formula & symmetry & method & average volume per atom [Å³ per atom] \\
\hline
Li4TaO4 & I4/m & r²SCAN & 10.6 \\